DFT results

compound, space group, system, functional, remark, result
hexagonal GaN, -, "N-on-Ga antisite (N_Ga), charge-state-specific ground-state geometry", r²SCAN, not checked against measurements, "lowest principal value of the elastic dipole (positive if it expands the crystal) (charge +1, Fermi level at the valence band top) -13.6 eV; middle principal value of the elastic dipole (positive if it expands the crystal) (charge +1, Fermi level at the valence band top) -13.6 eV; highest principal value of the elastic dipole (positive if it expands the crystal) (charge +1, Fermi level at the valence band top) 1.3 eV"
gaseous TeO2Cl2, -, name: dichlorodioxotellurium, ωB97M-V//ωB97X-D3(BJ), -, change in the cation's energy on relaxing from the neutral's geometry -0.64 eV; change in the anion's energy on relaxing from the neutral's geometry -1.22 eV
"(Ca, Si)-codoped AlN in the rocksalt structure (16.7% and 16.7% of cation sites, respectively)", -, "σ = 0, single SQS configuration, Al₃₂Ca₈Si₈N₄₈", r²SCAN, the same calculation in r2SCAN+rVV10 missed its lab check, energy relative to the wurtzite phase 446.7 meV per formula unit
Sr in place of Hf paired with a vacancy of O at the 180° domain wall on (010) in polar orthorhombic (Pca21) Hf0.5Zr0.5O2, -, "with the tetragonal pattern kept and the polar layers in register, cations ordered in planes that alternate along c, charge 0, defect at (0, 0, 0) and (0.25, -0.25, 0.25) of the non-polar parent's cell, 3-fold O site, one defect per 53 Å² of wall, wall moving with oxygen staying in its cation tetrahedron", r2SCAN on r2SCAN+rVV10 geometries, "not checked against measurements; the defect partly reverses its neighbours; the defect changes its form as the wall passes; a layer can be half reversed, so the wall's places are only nominal; the wall slides freely from some places; a lower form on the path isn't counted; a well on the path isn't counted; an upper bound", highest overall climb for the wall to pass the defect (easier direction) 0.660 eV; highest overall climb for the wall to pass the defect (harder direction) 1.680 eV
a-SiO₂ with an OH site density of 4.1 sites/nm², -, "full inhibitor layer of pyridine (bound by pyridine → pyridine*), 1.45 nm² periodic slab, molecular surface concentration 2.1 nm⁻²", transition-state theory on HSE06-D3(BJ)//r2SCAN+rVV10, r2SCAN+rVV10 missed its lab check on layers' densities and losses; one more molecule would fit; one patch of a glass that a learned potential made; the slab has a lower form; this layer may not form, log10 of the rate constant of molecular desorption in s⁻¹ (150 °C) 8.3; log10 of the rate constant of molecular desorption in s⁻¹ (250 °C) 9.9; log10 of the rate constant of molecular desorption in s⁻¹ (350 °C) 11.0; log10 of the rate constant of molecular desorption in s⁻¹ (450 °C) 11.8
dissociative electron attachment to gas-phase SnHBr₃ yielding SnBr₃⁻ + H, -, -, CCSD(T)//ωB97X-D3(BJ), not checked against measurements, thermochemical threshold energy at 0 K -1.20 eV
Si, "Fd3̄m, no. 227", "compression ∥ [111], all other σ_ij = 0", r²SCAN, -, true compressive stress (at 21% compressive strain) 30.5 GPa; true compressive stress (at 22% compressive strain) 30.2 GPa
Al(CH3)2 adsorbed on Al/Ir-terminated IrAl(110), -, -, RPBE//rev-vdW-DF2, the same calculation in rev-vdW-DF2 missed its lab check, "formation energy (against Al(s), CH4(g) and H2(g)) 0.26 eV"